First-principles data

crystal, case, functional, "shortest Al-Cu distance (adsorbate Al, surface Cu) [angstrom]", minimum Al-Al bond length between adsorbate and surface [angstrom], "shortest N-Al distance (adsorbate N, surface Al) [angstrom]", "shortest O-Al distance (adsorbate O, surface Al) [angstrom]", "shortest C-Al distance (adsorbate C, surface Al) [angstrom]", longest Al–N bond in the adsorbed species [angstrom]
Al(N(CH3)2)2(hfac) adsorbed on Al/Cu-terminated η2-CuAl(001) (axes b < c < a), hfac: hexafluoroacetylacetonate, rev-vdW-DF2, 2.92, 2.92, 1.97, 1.82, 2.20, 2.06